{"compound": "Pd5InP", "space_group": "P4/mmm", "system": "lattice fixed to that of Ni5InP", "method": "HSE12+SOC", "density of states within about 0.2 eV of the Fermi level [states/eV per atom]": 0.091}
{"compound": "SrGaN", "space_group": "P4/nmm", "method": "DFT-r2SCAN", "density of states within about 0.2 eV of the Fermi level [states/eV per atom]": 0.164}
{"compound": "IrAgCu2", "space_group": "P4/mmm", "method": "DFT (LDA)", "density of states within about 0.2 eV of the Fermi level [states/eV per atom]": 0.882, "mean Fermi velocity [10⁵ m/s]": 3.566, "shear modulus (Hill average) [GPa]": 60.31, "Young's modulus (Hill average) [GPa]": 165.4, "elastic constant C11 [GPa]": 303.3, "elastic constant C12 [GPa]": 155.2}
{"compound": "Sn3Ge2", "space_group": "Imm2", "method": "AM05", "density of states within about 0.2 eV of the Fermi level [states/eV per atom]": 0.100}
{"compound": "L12 AgCu3", "space_group": "Pm-3m", "method": "DFT-PBEsol", "remark": "doubtful", "density of states within about 0.2 eV of the Fermi level [states/eV per atom]": 0.334, "mean Fermi velocity [10⁵ m/s]": 8.859}
{"compound": "MgScCu2", "space_group": "Fm-3m", "method": "revTPSS", "density of states within about 0.2 eV of the Fermi level [states/eV per atom]": 0.675, "mean Fermi velocity [10⁵ m/s]": 4.980}
{"compound": "BaTaRuAs2", "space_group": "I-4m2", "method": "SCAN", "density of states within about 0.2 eV of the Fermi level [states/eV per atom]": 0.506}
{"compound": "Al5N2As3", "space_group": "R3m", "method": "DFT-PBEsol", "density of states within about 0.2 eV of the Fermi level [states/eV per atom]": 0.102}
{"compound": "Fe5Sn", "space_group": "Cmmm", "system": "lattice fixed to that of Fe5Ge", "method": "r²SCAN+rVV10", "density of states within about 0.2 eV of the Fermi level [states/eV per atom]": 0.535, "spin polarisation near the Fermi level [%]": -42.05, "largest spin moment on one atom [μB]": 2.757}
{"compound": "CdTlF6", "space_group": "R-3", "method": "DFT-r2SCAN", "density of states within about 0.2 eV of the Fermi level [states/eV per atom]": 0.449}
{"compound": "SrCo2In2", "space_group": "I4/mmm", "system": "lattice fixed to that of SrIr2In2", "method": "BEEF-vdW", "density of states within about 0.2 eV of the Fermi level [states/eV per atom]": 1.326, "spin polarisation near the Fermi level [%]": -61.38, "largest spin moment on one atom [μB]": 1.366}
{"compound": "Mo3Ag", "space_group": "Pm-3n", "method": "DFT-PBEsol", "density of states within about 0.2 eV of the Fermi level [states/eV per atom]": 0.722}
{"compound": "YZr2Al", "space_group": "P4/mmm", "method": "MS2", "density of states within about 0.2 eV of the Fermi level [states/eV per atom]": 0.873}
{"compound": "LiAlH2", "space_group": "Cmcm", "method": "DFT-PBEsol", "density of states within about 0.2 eV of the Fermi level [states/eV per atom]": 0.072}
{"compound": "MoAl", "space_group": "Pmma", "system": "lattice fixed to that of MoPt", "method": "rVV10", "density of states within about 0.2 eV of the Fermi level [states/eV per atom]": 0.623, "mean Fermi velocity [10⁵ m/s]": 5.042}
{"compound": "CdSn2ZnTe4", "space_group": "C2/m", "method": "r²SCAN+SOC", "density of states within about 0.2 eV of the Fermi level [states/eV per atom]": 0.248}
{"compound": "MgMn2NAs", "space_group": "Cmcm", "method": "DFT-r2SCAN", "remark": "doubtful: a missing or small moment may come from starting with too little spin, or none", "density of states within about 0.2 eV of the Fermi level [states/eV per atom]": 0.782, "shear modulus (Hill average) [GPa]": 77.65, "Young's modulus (Hill average) [GPa]": 202.0}
{"compound": "Ca2RhPt3", "space_group": "R-3m", "method": "r²SCAN+SOC", "density of states within about 0.2 eV of the Fermi level [states/eV per atom]": 0.383}
{"compound": "ScGe2InSe5", "space_group": "P3m1", "method": "rev-vdW-DF2", "density of states within about 0.2 eV of the Fermi level [states/eV per atom]": 0.321}
{"compound": "Ru2NiAl3", "space_group": "P-3m1", "method": "revTPSS", "density of states within about 0.2 eV of the Fermi level [states/eV per atom]": 0.231}
{"compound": "CaZnSi", "space_group": "Imma", "system": "lattice fixed to that of CaAlSi", "method": "rVV10", "density of states within about 0.2 eV of the Fermi level [states/eV per atom]": 0.368}
{"compound": "V3Mo2", "space_group": "R-3m", "method": "DFT-r2SCAN", "density of states within about 0.2 eV of the Fermi level [states/eV per atom]": 0.814, "Drude plasma energy (mean over directions) [eV]": 5.509, "Drude plasma energy (along c) [eV]": 5.655, "resistivity times mean free path, ρλ (mean over directions) [10⁻¹⁶ Ω m²]": 8.109, "resistivity times mean free path, ρλ (in the basal plane) [10⁻¹⁶ Ω m²]": 7.829, "resistivity times mean free path, ρλ (along c) [10⁻¹⁶ Ω m²]": 8.735}
{"compound": "Ta2NiAu", "space_group": "P4mm", "method": "revTPSS", "density of states within about 0.2 eV of the Fermi level [states/eV per atom]": 0.641, "mean Fermi velocity [10⁵ m/s]": 2.896}
{"compound": "PtPd6Au", "space_group": "Fm-3m", "method": "GAM", "density of states within about 0.2 eV of the Fermi level [states/eV per atom]": 1.883}
{"compound": "cubic Laves phase YbCo2", "system": "(001) biaxial strain, ε = +1%", "method": "DFT-r2SCAN", "density of states within about 0.2 eV of the Fermi level [states/eV per atom]": 1.430, "spin polarisation near the Fermi level [%]": -81.01, "largest spin moment on one atom [μB]": 1.713, "energy relative to the unstrained cell [meV/atom]": -1.493, "mean in-plane stress, positive in tension [GPa]": -1.026}
{"compound": "PbGe8C", "space_group": "R3m", "method": "DFT-r2SCAN", "remark": "doubtful", "density of states within about 0.2 eV of the Fermi level [states/eV per atom]": 0.078}
{"compound": "orthorhombic WP2", "system": "(001) biaxial strain, ε = +1%", "method": "r²SCAN+SOC", "density of states within about 0.2 eV of the Fermi level [states/eV per atom]": 0.181, "energy relative to the unstrained cell [meV/atom]": 3.823, "mean in-plane stress, positive in tension [GPa]": 4.037}
{"compound": "B2 YZn", "space_group": "Pm-3m", "system": "under 0.5 GPa", "method": "LDA+SOC", "density of states within about 0.2 eV of the Fermi level [states/eV per atom]": 1.186, "mean Fermi velocity [10⁵ m/s]": 2.756}
{"compound": "Ti3Zn2Si", "space_group": "P4/mmm", "method": "DFT-r2SCAN", "density of states within about 0.2 eV of the Fermi level [states/eV per atom]": 0.819, "Drude plasma energy (mean over directions) [eV]": 4.325, "Drude plasma energy (in the basal plane) [eV]": 5.007, "Drude plasma energy (along c) [eV]": 2.445, "resistivity times mean free path, ρλ (mean over directions) [10⁻¹⁶ Ω m²]": 10.48, "resistivity times mean free path, ρλ (in the basal plane) [10⁻¹⁶ Ω m²]": 7.707}
{"compound": "BaZn2GaGe", "space_group": "I-4m2", "method": "LDA (VWN)", "density of states within about 0.2 eV of the Fermi level [states/eV per atom]": 0.418}
{"compound": "D022 VAl3", "system": "+4.5% shear deformation between [100] and [001]", "method": "TM", "density of states within about 0.2 eV of the Fermi level [states/eV per atom]": 0.236, "mean Fermi velocity [10⁵ m/s]": 1.993, "energy relative to the unstrained cell [meV/atom]": 10.46, "shear stress [GPa]": 5.101}
{"compound": "AgTi4SnC2", "space_group": "P-6m2", "method": "r²SCAN+rVV10", "density of states within about 0.2 eV of the Fermi level [states/eV per atom]": 0.573}